DFT results

Calculations on rhombohedral InAlO3 (R3m) with PBE (remark: without LO-TO splitting) yield a highest optical phonon frequency at Γ of 630 cm^-1.